Sr2PtHg (Amm2), species: Cd Ga Ge Sn Tl Zn
functional: r2SCAN+rVV10
energy given off on taking up solid Sn: 1.33 eV per Sn atom
weight gain in the first step of tin uptake: 10.4 %
energy given off on taking up solid Tl: 0.55 eV per Tl atom
weight gain in the first step of thallium uptake: 17.9 %
energy given off on taking up solid Zn: 0.65 eV per Zn atom
weight gain in the first step of zinc uptake: 5.7 %